Computed values

Calculations on La<sub>5</sub>Rh<sub>2</sub>Sn (space group I4/mcm) with r²SCAN yield a mean Bader charge on lanthanum atoms of 1.11 e, a mean Bader charge on rhodium atoms of -1.81 e and a mean Bader charge on tin atoms of -1.94 e.

Calculations on HfNbN (space group P4/nmm) with r²SCAN yield a mean Bader charge on hafnium atoms of 1.90 e, a mean Bader charge on niobium atoms of 0.04 e and a mean Bader charge on nitrogen atoms of -1.94 e.

Calculations on CaBiSc<sub>2</sub>O<sub>6</sub> (space group R3) with r²SCAN yield a mean Bader charge on calcium atoms of 1.60 e, a mean Bader charge on bismuth atoms of 2.12 e, a mean Bader charge on scandium atoms of 2.10 e and a mean Bader charge on oxygen atoms of -1.32 e.

Calculations on Mg<sub>3</sub>Pd<sub>2</sub>Pt (space group P-3m1) with r²SCAN yield a mean Bader charge on magnesium atoms of 1.60 e, a mean Bader charge on palladium atoms of -1.37 e and a mean Bader charge on platinum atoms of -2.06 e.

Calculations on K2CdSb2 (space group C2/m) with r²SCAN+rVV10 yield a mean Bader charge on potassium atoms of 0.75 e, a mean Bader charge on cadmium atoms of 0.15 e and a mean Bader charge on antimony atoms of -0.83 e.

With r²SCAN, we obtain for Ca6In5Sn (space group Cmmm) a mean Bader charge on calcium atoms of 1.31 e, a mean Bader charge on indium atoms of -1.24 e and a mean Bader charge on tin atoms of -1.67 e.

With r²SCAN, we obtain for LaFe<sub>2</sub>Ni<sub>3</sub> (space group P6/mmm) a mean Bader charge on lanthanum atoms of 1.41 e, a mean Bader charge on iron atoms of 0.10 e and a mean Bader charge on nickel atoms of -0.54 e.

With r²SCAN, we obtain for Zr<sub>2</sub>WNi (space group P4/mmm) a mean Bader charge on zirconium atoms of 1.26 e, a mean Bader charge on tungsten atoms of -1.30 e and a mean Bader charge on nickel atoms of -1.21 e.

Calculations on Li4Ge9O20 (space group C2) with r²SCAN yield a mean Bader charge on lithium atoms of 0.92 e, a mean Bader charge on germanium atoms of 2.52 e and a mean Bader charge on oxygen atoms of -1.32 e.

Calculations on Ca<sub>5</sub>GaAl<sub>4</sub>Si<sub>5</sub> (space group P-6m2) with r²SCAN yield a mean Bader charge on calcium atoms of 1.36 e, a mean Bader charge on gallium atoms of -0.46 e, a mean Bader charge on aluminum atoms of 1.20 e and a mean Bader charge on silicon atoms of -2.23 e.

Calculations on MnNpO<sub>4</sub> (space group Cmmm) with r²SCAN+U yield a mean Bader charge on manganese atoms of 1.75 e, a mean Bader charge on neptunium atoms of 2.78 e and a mean Bader charge on oxygen atoms of -1.13 e.

Calculations on Ru<sub>2</sub>NbAl (space group Fm-3m) with r²SCAN yield a mean Bader charge on ruthenium atoms of -1.58 e, a mean Bader charge on niobium atoms of 1.36 e and a mean Bader charge on aluminum atoms of 1.80 e.

With r²SCAN, we obtain for V<sub>5</sub>Mn<sub>6</sub>Al (space group Immm) a mean Bader charge on vanadium atoms of 0.59 e, a mean Bader charge on manganese atoms of -0.59 e and a mean Bader charge on aluminum atoms of 0.61 e.

With r²SCAN, we obtain for BaBi<sub>7</sub>Ti<sub>6</sub>O<sub>24</sub> (space group P1) a mean Bader charge on barium atoms of 1.59 e, a mean Bader charge on bismuth atoms of 2.01 e, a mean Bader charge on titanium atoms of 2.30 e and a mean Bader charge on oxygen atoms of -1.23 e.

With r²SCAN+rVV10, we obtain for Sr<sub>5</sub>Sn<sub>2</sub>Te<sub>2</sub> (space group Cmce) a mean Bader charge on strontium atoms of 1.37 e, a mean Bader charge on tin atoms of -1.88 e and a mean Bader charge on tellurium atoms of -1.55 e.

Calculations on MgPd2In (space group P4/mmm) with r²SCAN yield a mean Bader charge on magnesium atoms of 1.59 e, a mean Bader charge on palladium atoms of -1.08 e and a mean Bader charge on indium atoms of 0.56 e.